Computed values

At the PET-OMAD-S (machine-learned potential) level, cubic Cs3Sb [Fm-3m] shows a lowest optical phonon at the zone centre (negative if imaginary) of 10.34 cm⁻¹.